h-BN, boron–silicon complex (B$_\text{N}$–Si$_\text{B}$), at the measured lattice, charge +1; r²SCAN (remark: such values missed their lab check); initial-state ΔBE(N 1s) vs. defect-free crystal (single atom at r = 3.9 Å from defect center) 1.09 eV